Q: What does DFT-r2SCAN give for an Rh atom dissolved interstitially in amorphous Hf₄₁Si₁₁N₄₈ (inserted into the largest voids, then relaxed, average over sites) (remark: a learned potential made the glass)?
A: The net atomic charge of Rh from Bader analysis, saddle point of the easiest hop is -1.09 e, the Bader volume of Rh at the saddle point of the lowest-barrier hop is 22.2 Å3, the magnetic moment of Rh at the easiest hop's saddle is 0.0 Bohr magnetons and the distance from Rh to its nearest atom at the easiest hop's saddle is 2.17 angstrom.